First-principles data

formula; space group; theory; result
SrMgZn₂HF₇; Amm2; PET-MAD-S 1.6+D3(BJ) (machine-learned potential); highest Γ-point phonon frequency of the simulation cell 1366 1/cm
Na2CdSnS4; I-4; DFT-PBEsol; highest Γ-point phonon frequency of the simulation cell 343.5 1/cm
InSeS₂; P1; HSE06+D3(BJ); "highest Γ-point phonon frequency of the simulation cell 384.1 1/cm; ΔE_mix vs. P1 InSe₃ and P1 InS₃ -2.649 meV per atom"
Cs₂KMoBr₄F₂; I4/mmm; DFT (r2SCAN); highest Γ-point phonon frequency of the simulation cell 488.5 1/cm
Ba₂SrZr₃O₉; P6₃/mmc; MACE-MPA-0 (machine-learned potential); highest Γ-point phonon frequency of the simulation cell 806.3 1/cm
HfZr₂Se₆; R-3; r²SCAN+D3(BJ); highest Γ-point phonon frequency of the simulation cell 243.8 1/cm
L12 Pt₃In; Pm-3m; PET-OMAD-S (machine-learned potential); highest Γ-point phonon frequency of the simulation cell 190.1 1/cm
Sr₄CdHgAs₄; Cm; hybrid DFT (HSE06); "highest Γ-point phonon frequency of the simulation cell 179.5 1/cm; ΔE_mix vs. Cmc21 Sr₂CdAs₂ and Cmc21 Sr₂HgAs₂ 0.081 meV per atom"